DFT results

When the (110) facet of YBaNO (space group Pca2_1, #29) (d_slab = 10.9 Å) is calculated with HSE06, the mean nearest-neighbour distance is 2.304 angstrom, the height difference between the highest and lowest nuclei in the film is 10.16 angstrom and the shortest interatomic contact is 2.168 angstrom.

When a slab model of the (100) surface of Pt5Rh (ca. 10 Å thick, outermost platinum exchanged for nickel) is calculated with PBEsol, the mean nearest-neighbour distance is 2.562 angstrom, the thickness excluding van der Waals radii is 7.458 angstrom and the minimum distance d_min from a substitution site to any atom in the rest of the slab is 2.489 angstrom.

We ran r2SCAN on the (101) surface of TiVZn4 (space group P4/mmm) (10.6 Å film) and found that its mean nearest-neighbour distance is 2.601 angstrom, its height difference between the highest and lowest nuclei in the film is 9.819 angstrom and its shortest interatomic contact is 2.445 angstrom.

We ran PBEsol on the (110) facet of Heusler InCu2Gd (d_slab = 7.0 Å) and found that its mean nearest-neighbour distance is 2.750 angstrom, its height difference between the highest and lowest nuclei in the film is 4.862 angstrom and its shortest interatomic contact is 2.730 angstrom.

We ran rVV10 on a 2D sheet of Sb2SSeI2 (space group Pm, #6) (1-layer slab) and found that its mean nearest-neighbour distance is 2.848 angstrom, its thickness excluding van der Waals radii is 4.208 angstrom, its lattice parameter along the a axis is 4.163 angstrom and its b-axis lattice constant is 7.199 angstrom.

When the (110) facet of pyrite-type MgTe2 (d_slab = 7.4 Å) is calculated with r2SCAN, the mean nearest-neighbour distance is 2.792 angstrom, the height difference between the highest and lowest nuclei in the film is 7.243 angstrom and the shortest interatomic contact is 2.743 angstrom.

When a slab model of the (100) surface of Co2CaP2 (about 8 Å thick, orientation given in the ordered crystal's axes, with strontium in place of the outermost calcium) is calculated with PBEsol, the mean nearest-neighbour distance is 2.323 angstrom, the thickness excluding van der Waals radii is 6.423 angstrom and the minimum distance d_min from a substitution site to any atom in the rest of the slab is 3.058 angstrom.

When the (100) surface of MoPtNi2 (space group I4/mmm) (5.6 Å film) is calculated with r2SCAN, the mean nearest-neighbour distance is 2.537 angstrom, the height difference between the highest and lowest nuclei in the film is 3.684 angstrom and the shortest interatomic contact is 2.489 angstrom.

When the (010) facet of CaKBrI2 (space group P2_1/m, #11) (d_slab = 9.2 Å) is calculated with r2SCAN, the mean nearest-neighbour distance is 2.963 angstrom, the height difference between the highest and lowest nuclei in the film is 8.214 angstrom and the shortest interatomic contact is 2.730 angstrom.

When the (010) facet of Ca2RhGeSn (space group C2/m, #12) (d_slab = 4.4 Å) is calculated with r2SCAN, the mean nearest-neighbour distance is 2.658 angstrom, the height difference between the highest and lowest nuclei in the film is 2.752 angstrom and the shortest interatomic contact is 2.361 angstrom.

When a (001) film of TiNiCu2 (about 10 Å thick ({001} on the underlying tetragonal axes), with Al for the outermost Cu) is calculated with PBEsol, the mean nearest-neighbour distance is 2.530 angstrom, the thickness excluding van der Waals radii is 9.452 angstrom and the minimum distance d_min from a substitution site to any atom in the rest of the slab is 2.652 angstrom.

When the (110) facet of CuY2La (space group P4/mmm, #123) (d_slab = 9.9 Å) is calculated with r2SCAN, the mean nearest-neighbour distance is 2.907 angstrom, the height difference between the highest and lowest nuclei in the film is 7.360 angstrom and the shortest interatomic contact is 2.812 angstrom.

When the (101) surface of TiPtAu (space group P4/nmm) (9.3 Å film) is calculated with r2SCAN, the mean nearest-neighbour distance is 2.638 angstrom, the height difference between the highest and lowest nuclei in the film is 8.646 angstrom and the shortest interatomic contact is 2.551 angstrom.

When a slab model of the (100) surface of PdLa3 (ca. 7 Å thick, outermost lanthanum exchanged for cerium) is calculated with PBEsol, the mean nearest-neighbour distance is 2.849 angstrom, the thickness excluding van der Waals radii is 6.132 angstrom and the minimum distance d_min from a substitution site to any atom in the rest of the slab is 2.746 angstrom.

When a slab model of the (10-10) surface of Zr8Sc (approximately 7 Å in thickness, {11-20}-oriented in the parent hexagonal frame, tantalum in place of the outermost zirconium) is calculated with PBEsol, the mean nearest-neighbour distance is 2.857 angstrom, the thickness excluding van der Waals radii is 4.628 angstrom and the minimum distance d_min from a substitution site to any atom in the rest of the slab is 2.748 angstrom.

We ran r2SCAN on the (100) facet of ZnPdTi2 (space group I4/mmm, #139) (d_slab = 3.8 Å) and found that its mean nearest-neighbour distance is 2.585 angstrom, its height difference between the highest and lowest nuclei in the film is 2.303 angstrom and its shortest interatomic contact is 2.556 angstrom.

When the (001) facet of HfY2P3 (space group I4/mmm, #139) (d_slab = 16.3 Å) is calculated with r2SCAN, the mean nearest-neighbour distance is 2.672 angstrom, the height difference between the highest and lowest nuclei in the film is 13.65 angstrom and the shortest interatomic contact is 2.628 angstrom.

When the (110) facet of Al2FeMn (space group Fm-3m, #225) (d_slab = 8.2 Å) is calculated with PBEsol, the mean nearest-neighbour distance is 2.515 angstrom, the height difference between the highest and lowest nuclei in the film is 6.766 angstrom and the shortest interatomic contact is 2.500 angstrom.

When the (11-20) facet of Al2GaNi4Y (space group R-3m, #166) (d_slab = 10.0 Å) is calculated with r2SCAN, the mean nearest-neighbour distance is 2.427 angstrom, the height difference between the highest and lowest nuclei in the film is 8.386 angstrom and the shortest interatomic contact is 2.308 angstrom.

When the (110) facet of Mo3Ti5 (space group P4/mmm, #123) (d_slab = 4.5 Å) is calculated with r2SCAN, the mean nearest-neighbour distance is 2.520 angstrom, the height difference between the highest and lowest nuclei in the film is 2.187 angstrom and the shortest interatomic contact is 2.501 angstrom.

We ran r2SCAN on the (100) surface of Cu3In (space group I4/mmm) (3.8 Å film) and found that its mean nearest-neighbour distance is 2.528 angstrom, its height difference between the highest and lowest nuclei in the film is 2.924 angstrom and its shortest interatomic contact is 2.479 angstrom.

When the (100) facet of NiPdCo (space group C2/m, #12) (d_slab = 21.3 Å) is calculated with r2SCAN, the mean nearest-neighbour distance is 2.452 angstrom, the height difference between the highest and lowest nuclei in the film is 19.55 angstrom and the shortest interatomic contact is 2.288 angstrom.

We ran PBEsol on the (10-10) facet of Fe3Cr3GeAs2 (space group P-62m, #189) (d_slab = 15.3 Å) and found that its mean nearest-neighbour distance is 2.344 angstrom, its height difference between the highest and lowest nuclei in the film is 14.07 angstrom and its shortest interatomic contact is 2.254 angstrom.

We ran r²SCAN+rVV10 on a 2D sheet of MoVPtSe6 (space group Cm, #8) (1-layer slab) and found that its mean nearest-neighbour distance is 2.482 angstrom, its thickness excluding van der Waals radii is 3.599 angstrom, its lattice parameter along the a axis is 3.340 angstrom and its b-axis lattice constant is 18.26 angstrom.

We ran r2SCAN on the (110) facet of AlFe5V4 (space group P4/mmm, #123) (d_slab = 6.0 Å) (remark: doubtful) and found that its mean nearest-neighbour distance is 2.466 angstrom, its height difference between the highest and lowest nuclei in the film is 4.510 angstrom and its shortest interatomic contact is 2.436 angstrom.

When the (10-11) facet of ordered W0.5Mo0.5Ru3 (space group P-3m1, #164) (d_slab = 8.3 Å) is calculated with r2SCAN, the mean nearest-neighbour distance is 2.574 angstrom, the height difference between the highest and lowest nuclei in the film is 6.497 angstrom and the shortest interatomic contact is 2.473 angstrom.

We ran PBEsol on the (010) facet of Al4La3Ge2 (space group C2/m, #12) (d_slab = 6.5 Å) and found that its mean nearest-neighbour distance is 2.740 angstrom, its height difference between the highest and lowest nuclei in the film is 4.569 angstrom and its shortest interatomic contact is 2.455 angstrom.

We ran PBEsol on the (100) facet of MnCoCaGe2 (space group I-4m2, #119) (d_slab = 7.9 Å) and found that its mean nearest-neighbour distance is 2.461 angstrom, its height difference between the highest and lowest nuclei in the film is 6.322 angstrom and its shortest interatomic contact is 2.305 angstrom.

We ran PBEsol on a (11-20) film of Rb4BeP2 (about 9 Å thick (on the ordered crystal's own axes), with Mg for the outermost Be) and found that its mean nearest-neighbour distance is 2.827 angstrom, its thickness excluding van der Waals radii is 6.603 angstrom and its minimum distance d_min from a substitution site to any atom in the rest of the slab is 2.371 angstrom.

When the (100) facet of ordered Ta0.875Nb0.125 (space group I4/mmm, #139) (d_slab = 7.0 Å) is calculated with r2SCAN, the mean nearest-neighbour distance is 2.793 angstrom, the height difference between the highest and lowest nuclei in the film is 4.627 angstrom and the shortest interatomic contact is 2.776 angstrom.

When the (001) facet of Ru6Ti5As (space group Immm, #71) (d_slab = 6.4 Å) is calculated with r2SCAN, the mean nearest-neighbour distance is 2.568 angstrom, the height difference between the highest and lowest nuclei in the film is 4.409 angstrom and the shortest interatomic contact is 2.521 angstrom.

We ran r2SCAN on the (100) facet of NiCaO3 (space group I4/mcm, #140) (d_slab = 10.1 Å) and found that its mean nearest-neighbour distance is 1.937 angstrom, its height difference between the highest and lowest nuclei in the film is 9.481 angstrom and its shortest interatomic contact is 1.745 angstrom.